{"formula": "Ag3LiSSe", "sg": "P-6m2", "xc": "r2SCAN", "calculated density [g/cc]": 5.87, "energy above the lowest-energy combination of other phases [meV/atom]": 69, "cohesion energy [eV atom⁻¹]": 3.02}
{"formula": "nickel sulphate (NiSO4)", "sg": "Cmcm", "xc": "r²SCAN+rVV10", "formation energy from the elements [eV atom⁻¹]": -1.5, "observed": "formation enthalpy = -1.508 eV/atom (298.15 K)"}
{"formula": "KCu4Br5", "sg": "I-4", "xc": "HSE06", "magnetic moment per atom [μB/atom]": 0.0}
{"formula": "cobalt rhodite (CoRh2O4)", "sg": "Fd-3m", "xc": "r²SCAN+U", "calculated density [g/cc]": 7.04, "energy above the lowest-energy combination of other phases [meV/atom]": -48}
{"formula": "Hf3Fe4Si4", "sg": "Immm", "xc": "PBE", "site magnetic moment (max.) [μB]": 1.01, "spontaneous magnetization [T]": 0.00, "magnitude of the spin polarisation P at the Fermi energy [%]": 0.0, "min(E_non-FM) − E_FM [meV per magnetic atom]": -7}
{"formula": "N2Ta7Th", "sg": "P4/mmm", "xc": "r2SCAN", "formation energy from the elements [eV atom⁻¹]": -0.4}
{"formula": "Al3CuMn4", "sg": "I4/mmm", "xc": "r2SCAN", "site magnetic moment (max.) [μB]": 3.12, "spontaneous magnetization [T]": 1.32, "magnitude of the spin polarisation P at the Fermi energy [%]": 53, "min(E_non-FM) − E_FM [meV per magnetic atom]": 19}
{"formula": "ordered Ba0.5Ca0.5Ga2O4", "sg": "Imm2", "xc": "HSE06", "computed minimum direct band gap [eV]": 4.93}
{"formula": "CrLiTe2", "sg": "Fd-3m", "xc": "r2SCAN", "magnetic moment per atom [μB/atom]": 0.8}
{"formula": "Fe4NaS4", "sg": "Cmmm", "xc": "HSE06", "computed bandgap [eV]": 0.8}
{"formula": "wurtzite manganese monoxide", "sg": "P6_3mc", "case": "transition: Néel", "xc": "r²SCAN linear response", "Weiss constant θ from linear-response J_ij [K]": -1144, "observed": "MnO (fcc, Fm-3m): Curie-Weiss temperature = -610 K"}
{"formula": "AsO4Sb", "sg": "C2/c", "xc": "r²SCAN+D4", "formation energy from the elements [eV atom⁻¹]": -1.3}
{"formula": "Li2O4Re", "sg": "Cmce", "xc": "r2SCAN", "maximum altermagnetic spin splitting [eV]": 0.02, "average AM spin splitting [eV]": 0.006, "E(lowest non-altermagnetic order) − E(lowest altermagnetic order) [meV per magnetic atom]": 0.0}
{"formula": "CsF7Mo2", "sg": "P4/nbm", "xc": "r2SCAN", "magnetic moment per atom [μB/atom]": 0.0}
{"formula": "Cr3NiAs4", "sg": "Pmma", "xc": "PBE", "site magnetic moment (max.) [μB]": 2.23, "spontaneous magnetization [T]": 0.00, "magnitude of the spin polarisation P at the Fermi energy [%]": 0.0, "min(E_non-FM) − E_FM [meV per magnetic atom]": -61}
{"formula": "LiMnCl3", "sg": "P1", "xc": "r2SCAN", "calculated density [g/cc]": 2.74, "energy above the lowest-energy combination of other phases [meV/atom]": 16, "cohesion energy [eV atom⁻¹]": 3.53}
{"formula": "Au4I3Br", "sg": "Cm", "xc": "r²SCAN+rVV10", "calculated density [g/cc]": 7.94, "cohesion energy [eV atom⁻¹]": 2.62}
{"formula": "CrLaLi3N3", "sg": "R-3", "xc": "r2SCAN", "formation energy from the elements [eV atom⁻¹]": -0.9}
{"formula": "CoHf3Sn3Zr2", "sg": "P6_3/mcm", "xc": "r2SCAN", "calculated density [g/cc]": 10.13, "cohesion energy [eV atom⁻¹]": 5.48, "DOS at E_F [per eV per atom]": 0.644}
{"formula": "InPt2Sc", "sg": "R-3m", "xc": "r2SCAN", "volume per atom [Å^3/atom]": 18}
{"formula": "Ag3CsSe2", "sg": "C2/m", "xc": "PBE", "formation energy from the elements [eV atom⁻¹]": -0.4}
{"formula": "Li3Pt2Au7", "sg": "P4/mmm", "xc": "r2SCAN", "formation energy from the elements [eV atom⁻¹]": -0.4}
{"formula": "Cr3Li4NiO8", "sg": "C2/m", "xc": "r2SCAN", "calculated density [g/cc]": 4.47, "energy above the lowest-energy combination of other phases [meV/atom]": 4, "cohesion energy [eV atom⁻¹]": 4.97, "DOS at E_F [per eV per atom]": 0.14}
{"formula": "AlPtY", "sg": "P2_13", "xc": "r2SCAN", "magnetic moment per atom [μB/atom]": 0.0}